First-principles data

## KAcSeTe [R3m], Bi on the Se site, on 1 of 7 sublattice sites
SOGGA11 results
total magnetic moment per cell: 1 μ_B
largest local spin magnetic moment μ_spin: 0.269 μ_B

## Mg2GeSe4 [Fd-3m]
PBEsol+D3 results
remark: doubtful: it includes the strain energy of another functional's geometry
formation energy: -0.78 eV atom⁻¹

## VMoAs4 [Cm], (010) surface plane, t_film = 8.2 Å
DFT (LDA) results
remark: doubtful: it includes the strain energy of another functional's geometry
surface energy: 1.77 J/m^2

## LaNiGe2 [Pnma], (001) surface plane, t_film = 15.7 Å
DFT-HSE06 results
calculated E_gap: 0.00 eV

## Ba2AuP, (110) film, about 8 Å thick (on the ordered crystal's own axes)
HISS results
calculated E_gap: 0.72 eV

## Cs2KIrF6 [Fm-3m], (110) surface, 9.6 Å film
BLYP results
surface energy: 0.39 J/m^2

## Cu5In [Cmmm], (100) surface plane, t_film = 3.8 Å
EV93 results
WF: 3.73 eV

## AgInTe2 [I-42d], Hf on the Ag site, on 1 of 10 sublattice sites
DFT-PBEsol results
remark: doubtful: the moment doesn't fit the electron count, so bands are partly filled on this k-mesh
total magnetic moment per cell: 1.759 μ_B
largest local spin magnetic moment μ_spin: 0.578 μ_B

## HfPtPd2 [P4/mmm]
DFT (LDA) results
calculated E_gap: 0.00 eV

## K2CaSnO4 [P2/m], Cl on the O site (next to 1 Ca and 2 Sn), on 1 of 16 sublattice sites
optB88-vdW results
remark: doubtful: it includes the strain energy of another functional's geometry
energy of substitution: 2.64 eV

## A15 Ti3Ir, Mg on the Ir site, x_Mg = 12.5%
DFT-r2SCAN results
unit-cell parameter a: 5.027 Å
average bond length at the dopant site (12 nearest neighbors): 2.918 Å
change in cell volume per atom: 1.902 %

## PdTe [R-3m], neutral Te vacancy, 28-atom cell
mBEEF results
mean density of states in a window of roughly ±0.4 eV centred on E_F: 0.495 states/eV per atom

## Pt3Ge2Si2 [P-1], In on the Ge site, on 1 of 10 sublattice sites
DFT-HSE06 results
energy of substitution: 0.39 eV

## BaCuSeF [P4/nmm], (100) surface plane, t_film = 4.2 Å
DFT-PBEsol results
EA: 2.66 eV

## V3Ni5 [Pbam], Nb on the vanadium site (next to 8 Ni and 4 V), on 1 of 12 sublattice sites
DFT-r2SCAN results
unit-cell parameter a: 5.146 Å
b: 10.27 Å
length of lattice vector c: 3.461 Å
average bond length at the dopant site (12 nearest neighbors): 2.599 Å
change in cell volume per atom: 1.495 %

## ZrS2, As substituting for S in a sheet, 1 in 24
DFT-r2SCAN results
WF: 6.55 eV

## Sc3S4 [P-1], Br on the S site (5-fold site), on 1 of 16 sublattice sites
DFT-r2SCAN results
unit-cell parameter a: 3.703 Å
b: 6.419 Å
length of lattice vector c: 6.404 Å
average bond length at the dopant site (5 nearest neighbors): 2.823 Å
change in cell volume per atom: 1.148 %

## GeI2 [P63mc], nanosheet, 2-layer-thick film
r²SCAN+rVV10 results
cleavage energy: 0.23 J/m^2

## PtSi, slab model of the (110) surface, roughly 8 angstroms thick
DFT-HSE06 results
calculated E_gap: 0.00 eV

## CrIr5 [P-62m], (10-10) surface, 8.1 Å film
SevenNet-l3i5 (machine-learned potential) results
surface energy: 3.12 J/m^2

## Si2GeN4 [P21/m], (010) surface plane, t_film = 5.9 Å
rSCAN results
remark: doubtful: it includes the strain energy of another functional's geometry
surface energy: 2.65 J/m^2

## SrTeH6 [C2/m]
DFT-PBEsol results
calculated E_gap: 1.56 eV

## TiIrCoAl [F-43m], Ru on the Ir site, on 1 of 8 sublattice sites
PBEsol+DMFT results
maximum long-time d-shell magnetic moment in the paramagnetic phase: 0.669 μ_B
maximum short-time (τ = 0) d-shell moment: 1.545 μ_B

## Mg7AgSi4 [P-1], small pair separation
DFT-PBEsol results
mean density of states in a window of roughly ±0.4 eV centred on E_F: 0.279 states/eV per atom
defect pairing energy (negative when pairing is favourable): 0.078 eV